Computed values

[rev-vdW-DF2] Pd_3 on Si(111) terminated with 1 ML CH3, counted as one CH3 per top Si atom, lowest-energy isomer identified, without surface reaction (remark: the same calculation in r2SCAN+rVV10 missed its lab check; may include a change of the surface itself; an atom lies within the surface; includes the cost of raising sunken adatoms to the surface; includes a change of depth between the clusters; rests on an intact structure that is metastable against reacting with the surface): single-atom removal energy, referenced to an isolated adatom on the surface = -4.17 eV